{"compound": "monoclinic HfO2", "space_group": "P21/c", "system": "N on O's site next to Ta on Hf's site, on the O site with 3 Hf neighbours at a mean 2.08 Å, net spin 1 μB at charge +3 and 0 μB at charge +2, in a metastable form at charge +2", "method": "DFT-HSE06", "remark": "one charge is never the lowest (negative U); the pair isn't bound at some charges; such energies were too low in their lab check", "vertical optical emission energy, conduction band to defect, charge +3 before capture [eV]": 2.65, "vertical electron photoionization energy of the defect in charge state +2 [eV]": 5.25}
{"compound": "vitreous TiSi₂O₆", "system": "one Kr atom, guest stationary in the most stable position of one cell, its centre 2.73 Å from the nearest atom of the empty glass, nearest guest–host pair Kr–O at 2.98 Å", "method": "r2SCAN+rVV10", "remark": "a learned potential made the glass; bonds of the glass change; counted from a lower form of the glass", "rigid-host harmonic ω_max of the guest [1/cm]": 130, "2nd highest harmonic vibrational wavenumber of the guest in the rigid glass [1/cm]": 80, "harmonic vibrational frequency of the guest's 3rd highest mode with the glass atoms frozen [1/cm]": 40}
{"compound": "loss of one Br atom from adsorbed SiBrCH₃ to the Mo(110) surface, leaving SiCH₃* and Br*", "method": "harmonic transition-state theory on r2SCAN+rVV10//rev-vdW-DF2", "remark": "the same calculation in rev-vdW-DF2 missed its lab check on barriers; the saddle is mainly another motion than the bond's breaking", "log10 k_fwd (s⁻¹) at 200 °C": 11.8, "log10 k_fwd (s⁻¹) at 300 °C": 11.9, "log10 k_fwd (s⁻¹) at 400 °C": 11.9, "300 °C reverse rate constant per site at unit coverages, log10(k/s⁻¹)": -5.7}
{"compound": "gas-phase ion-pair formation e⁻ + SbCl3(OMe2) → SbCl2(OMe2)⁺ + Cl⁻ + e⁻", "method": "r2SCAN-D4//ωB97X-D3(BJ)", "remark": "not checked against measurements", "0 K thermochemical limit for the reaction [eV]": 6.58}
{"compound": "Ta", "space_group": "#229", "system": "vacancy-mediated migration of Ca, substituting for Ta, as a complex with a vacant Ta site", "method": "PBEsol on r2SCAN geometries", "remark": "not checked against measurements; may not be converged with the cell's size", "E_b(solute–vacancy), with E_b > 0 for attraction [eV]": 1.12}
{"compound": "SiBr₂Cl₂* ⟶ SiBrCl₂* + Br* on the Si-terminated ZrSi₂(021) surface (c < a < b)", "method": "harmonic transition-state theory on rev-vdW-DF2", "remark": "this method missed its lab check on barriers; DFT didn't follow the whole path", "log10 k_fwd (s⁻¹) at 200 °C": 10.5, "log10 k_fwd (s⁻¹) at 300 °C": 10.9, "log10 k_fwd (s⁻¹) at 400 °C": 11.1, "300 °C reverse rate constant per site at unit coverages, log10(k/s⁻¹)": -5.2, "common logarithm of the reaction probability per molecule striking the surface from the gas at 300 °C": -2.5}
{"compound": "amorphous oxide with a metal composition of In:Ga:Zn = 4:2:3", "system": "O atom (of those within 4 Å) whose 1s level changes most at interstitial H (charge -1)", "method": "HSE06 ΔSCF on r2SCAN geometries", "remark": "not checked against measurements; a learned potential made the glass; without the cell's charged background, about 0.2 eV higher per unit of positive charge; some sites include a lasting rearrangement of the glass; most sites probably have a lower form", "O 1s BE shift vs. the defect-free film's O mean (average of 24 sites) [eV]": -0.35, "shift in O 1s core-electron binding energy (ΔCEBE) from the O average of the film without defects, minimum of 24 sites [eV]": -1.22, "O 1s core-level binding energy shift relative to the O average in the defect-free film (maximum over 24 sites) [eV]": 0.60}
{"compound": "Cp2Mg on the bare (0001) face of Ti", "system": "coverage 0.84 × 10¹⁴ cm⁻², molecular state", "method": "rev-vdW-DF2", "remark": "the same calculation in r2SCAN+rVV10 missed its lab check; the program warned about an electronic state; at best metastable, as a reacted form is lower in r2SCAN+rVV10", "adsorption energy (negative if bound) [eV]": -3.33}
{"compound": "amorphous InGaZnO4 (cooled at 3 K/ps)", "system": "Zn atom (bonded to 5 O; 2.26 Å from the defect) at an O vacancy with one H 3.7 Å away (charge -1; as H on metal; the missing O was bonded to 1 In, 1 Ga and 2 Zn; the metals nearest to the vacant site are Ga at 1.2 Å, Ga at 1.7 Å, Ga at 2.8 Å, Zn at 3.0 Å and In at 3.3 Å)", "method": "DFT-r2SCAN", "remark": "not checked against measurements; a learned potential made the glass; it may ionize in a larger cell; metals trap two of the electrons, and in HSE06 such forms are almost never as stable as charge +1; without the cell's charged background, about 0.2 eV higher per unit of positive charge; with the core hole its sign may differ", "initial-state contribution to the Zn 1s binding energy shift from the average over Zn atoms in the defect-free film [eV]": 0.09, "Zn 1s BE shift (initial state only, same atom, defective minus pristine) [eV]": 0.15}
{"compound": "wurtzite GaN", "space_group": "P63mc", "system": "Cd on Ga's site next to interstitial Ga, in its lowest form at each charge", "method": "DD-r2SCAN", "remark": "not checked against measurements", "relaxation volume in charge state 0 [Å3]": 25.2, "rate of change of formation energy with (001) in-plane biaxial tensile strain at charge 0 [meV/%]": -272, "rate of change of the formation energy with uniaxial-stress tensile strain along [100], q = 0, lowest value over orientations [meV/%]": -127, "maximum ∂E_form/∂ε over orientations, uniaxial tension along [100] with lateral relaxation, charge state 0 [meV/%]": -74}
{"compound": "F-43m BAs containing 5.7×10²⁰ cm⁻³ of Be_B defects (1.56% of B sites)", "system": "neutral dopants arranged periodically, fixed undoped r2SCAN cell, without spin-orbit interaction", "method": "HSE06 on r2SCAN geometries", "remark": "this method missed its lab check", "optical effective mass m*_opt (undoped host, rigid bands, same hole concentration) [mₑ]": 0.334, "rigid-band unscreened plasma energy of the pristine host at equal hole density [eV]": 1.53}
{"compound": "wz-GaN:Mg,W with 6.25% Mg and 2.08% W as percentages of all cation sites", "system": "cell relaxed to zero stress, single Ga₄₄Mg₃WN₄₈ SQS, all units switched together via the layered hexagonal phase", "method": "DFT-PBEsol", "remark": "the same calculation in r2SCAN+rVV10 missed its lab check; real films switch at far lower fields", "E_c,int from the path's maximum slope, forward direction [MV/cm]": 34.6, "backward intrinsic coercive field (maximum-slope estimate from the switching path) [MV/cm]": 35.6}
{"compound": "a Si dangling bond (backed by three Si) with added NH2 near the interface of nitrided SiO2 on Si(001)", "system": "1.4 Å into the Si from interface 1", "method": "DFT-r2SCAN", "remark": "one site in one model; the site was built around H, so may be tight; a lower structure may be missing; its depth differs with its charge; not checked against measurements", "NH₂-radical binding energy (bound if >0), q = 0 before and after binding [eV]": 3.73, "E_bind (> 0 for bound) with respect to free NH₂•, E_F at VBM(Si) [eV]": 3.73, "passivation energy relative to a free NH₂ radical (positive for binding), mid-gap Fermi level in Si [eV]": 3.73, "E_bind (gas-phase NH₂ radical reference, >0 = bound), E_F = E_CBM of Si [eV]": 3.54}
{"compound": "hydrogenated amorphous silicon carbonitride (a-SiCN:H, 21 at.% H, Si₄₆N₃₂C₂₆H₂₈ cell)", "system": "reaction Si-C + H2 → Si-H + H-C of one molecule with one Si-C bond, at one 1.9 Å Si–C bond selected for a low-energy product, attacked Si coordinated by 2 N and 2 C, leaving C by 3 Si at 110° and 117° to that bond", "method": "r2SCAN+rVV10", "remark": "this method missed its lab check on reaction energies; the glass is a bond-switching model; other bonds change too; this glass's gap and easiest reactions may be those of defects", "reaction free energy (25 °C, 1 bar of each gas) [eV]": -0.86, "reaction free energy (400 °C, 1 bar of each gas) [eV]": -0.33, "reaction free energy (900 °C, 1 bar of each gas) [eV]": 0.40}
{"compound": "SiHCl₃ on hydroxylated β-Ga₂O₃(010) with 5.8 μ1-OH and 5.8 bridging OH per nm²", "system": "coverage 0.73 per nm², reacted: split into SiHCl2 (on O) and Cl (on Ga), 1 Si-Cl bond opened", "method": "RPBE-D3//r2SCAN+rVV10", "remark": "not checked against measurements; other products may be lower", "energy of reactive adsorption from the gas phase, negative for exothermic adsorption [eV]": -1.27}
{"compound": "substitutional Ge on the Ta site in amorphous Ta₅₀Si₂₀N₃₀", "system": "site-averaged", "method": "RPBE on r2SCAN geometries", "remark": "not checked against measurements; a learned potential made the glass; some hops differ from the host atom's; sites were chosen for an easy hop of the host's atom", "attractive interaction energy with a neighbouring Ta vacancy (negative if repulsive) [eV]": 0.36}
{"compound": "SiHCl₃* → SiCl₃* + H* on Br-precovered, Si-terminated tetragonal MoSi₂(112) (6.5 Br/nm²)", "system": "1.24 nm² surface supercell", "method": "harmonic transition-state theory on RPBE//rev-vdW-DF2", "remark": "the layer has a lower arrangement that the search missed; the surface itself rearranges; counts from the reactant's rearranged layer; the top may be too high, as its layer is in a higher form than the reactant's; may be too fast, as any rise to the separated fragments isn't counted", "decadic logarithm of the reactive sticking coefficient at 300 °C in the absence of blocking by the layer": -29.0}
{"compound": "perovskite-type SrTiO₃/SrHfO₃ superlattice with (001) interfaces", "system": "1+3 cation planes per period, relaxed, P1c1, axes of the pseudocubic cell with a ≤ b", "method": "DFT-PBEsol", "remark": "the same calculation in PBEsol on the r2SCAN+rVV10 structure missed its lab check", "clamped-ion permittivity ε_∞,a": 4.64, "bb component of the electronic dielectric tensor": 4.64, "ε_∞ (E ∥ c)": 4.71}
{"compound": "B-Nb₂O₅", "space_group": "#15", "system": "Gd(Nb)", "method": "DD-RSH-CAM", "remark": "a charge may not be stable; 4f levels left out", "charge-state transition level (0/-) referenced to the VBM [eV]": 1.84, "charge-state transition level (0/-) under the CBM [eV]": 2.98}
{"compound": "amorphous oxide with a metal composition of In:Ga:Zn = 1:1:2", "system": "In atom (bonded to 6 O; 3.53 Å from the defect) at an O vacancy with one H 2.1 Å away (charge -1; as H on metal; the missing O was bonded to 2 Ga and 1 Zn; the metals nearest to the vacant site are Ga at 1.4 Å, Ga at 1.4 Å, Zn at 2.1 Å, In at 3.1 Å and Zn at 3.1 Å)", "method": "DFT-r2SCAN", "remark": "such values missed their lab check, which had only other elements; a learned potential made the glass; metals trap two of the electrons, and in HSE06 such forms are almost never as stable as charge +1", "¹¹⁵In NMR quadrupolar coupling parameter C_Q [MHz]": 186, "quadrupolar asymmetry parameter η_Q": 0.25}
{"compound": "non-crystalline SiOCN with 11 atom % H (represented by Si₄₀O₄₀N₁₈C₁₀H₁₄)", "system": "reaction Si-O + H2S → Si-SH + H-O of one molecule with one Si-O bond, one typical site, d(Si–O) = 1.66 Å, ∠Si–O–Si = 120°, attacked Si coordination 2 O + 1 N + 1 C, leaving O coordination 2 Si", "method": "r2SCAN+rVV10", "remark": "not checked against measurements; the glass is a bond-switching model", "energy of the pre-reaction complex relative to the gas-phase molecule and the bare glass [eV]": 0.01}
{"compound": "TiN(111), with a full layer of NH in the places of the next N", "system": "C atom (in C6H18N3Zr; bonded to 3 H and N; one of 6 alike) of the adsorbed product of the step N-H* + Zr(NMe2)4 → N-Zr(NMe2)3* + HNMe2, coverage 1.08 per nm²", "method": "RPBE ΔSCF on r2SCAN+rVV10 geometries", "remark": "not checked against measurements; an idealized termination; the product may have lower forms; the hole is probably overscreened in this small cell", "core-level C 1s binding-energy shift (relative to C bonded to 3 H and N in gaseous Zr(NMe2)4, a mean over 8 such atoms, after adding the adsorbate-free surface's work function) [eV]": -2.37}
{"compound": "indium gallium oxide (amorphous, 1 In per 1 Ga)", "system": "nearest metal to an H on metal at an O vacancy holding one H (charge -1; with two electrons trapped on metals)", "method": "LAK on r2SCAN geometries", "remark": "such values missed their lab check, which had only other elements; a learned potential made the glass; most sites may ionize in a larger cell; some sites aren't minima in HSE06; most sites are probably less stable than at charge +1", "mean magnitude of the ¹¹⁵In quadrupolar coupling constant C_Q over 12 sites where that atom is In [MHz]": 273, "lowest absolute value of C_Q(¹¹⁵In) across 12 sites occupied by indium [MHz]": 112, "magnitude of the ¹¹⁵In NQCC C_Q, highest of 12 In-occupied sites [MHz]": 437, "standard deviation (1σ) of the magnitude of the ¹¹⁵In quadrupolar coupling constant C_Q over 12 In sites [MHz]": 100, "mean abs(C_Q) of ¹¹⁵In over 9 sites coordinated by 4 O and 1 H [MHz]": 297, "mean abs(C_Q) of ¹¹⁵In over 3 sites coordinated by 5 O and 1 H [MHz]": 199}
{"compound": "dissociation of adsorbed HCOOH into adsorbed COOH and H on the Rh(111) surface precovered with 1.9 MeCp ligands per nm²", "system": "1.57 nm² surface supercell", "method": "harmonic transition-state theory on optB88-vdW//rev-vdW-DF2", "remark": "the same calculation in rev-vdW-DF2 missed its lab check on clean surfaces' barriers", "log10 k_fwd (s⁻¹) at 200 °C": 8.7, "log10 k_fwd (s⁻¹) at 300 °C": 9.4, "log10 k_fwd (s⁻¹) at 400 °C": 9.9, "300 °C reverse rate constant per site at unit coverages, log10(k/s⁻¹)": 2.9}